Calculated properties

1. solid C6H18Ge2S (SMILES [CH3][Ge]([CH3])([CH3])[S][Ge]([CH3])([CH3])[CH3]), molecular crystal, sp. gr. C2/c, Z(primitive) = 2, assumed isotypic with the Si analogue: rev-vdW-DF2 (remark: this method missed its lab check on differences between like compounds; this functional's sublimation energies depend on the pseudopotentials) static sublimation energy without vibrational contributions 81.2 kJ mol⁻¹, molar sublimation enthalpy Δ_subH_m(298 K) 76.5 kJ mol⁻¹, E_coh (relative to isolated molecules at the in-crystal geometry) 85.1 kJ mol⁻¹, negative of the intramolecular strain energy in the crystal -3.8 kJ mol⁻¹
2. amorphous In-Ga-Zn-O (In:Ga:Zn = 1:3:2), O atom (neighbours Ga at 1.83 Å (which has 3 O), Zn at 1.88 Å (5 O), In at 2.25 Å (6 O); 2.89 Å from the defect) at an O vacancy (charge +1; the missing O was bonded to 2 Ga and 1 Zn; nearest metals Ga at 1.7 Å, Ga at 1.7 Å, Zn at 2.6 Å, Ga at 3.3 Å and Zn at 3.5 Å): r2SCAN meta-GGA (remark: not checked against measurements; a learned potential made the glass; this form is never the stable one in HSE06) ¹⁷O isotropic hyperfine coupling constant -32.2 MHz, principal ¹⁷O HFCC (smallest in magnitude) -22.5 MHz, intermediate-magnitude principal value of the ¹⁷O hyperfine tensor -22.8 MHz, ¹⁷O HFC tensor principal value of greatest magnitude -51.2 MHz